First-principles data

| Crystal | Space group | Theory | Result |
|---|---|---|---|
| C12H14O4Zn | Cc | r2SCAN+rVV10 | electron occupation of the 2p subshell per oxygen atom 4.8; centroid of the occupied O 2p PDOS (E_VBM = 0) -3.23 eV |
| NH4VO2(HPO4) | Pca2_1 | r2SCAN+rVV10 | electron occupation of the 3p subshell per phosphorus atom 1.1; centroid of the occupied P 3p PDOS (E_VBM = 0) -4.92 eV; electron occupation of the 2p subshell per oxygen atom 4.9; centroid of the occupied O 2p PDOS (E_VBM = 0) -2.39 eV |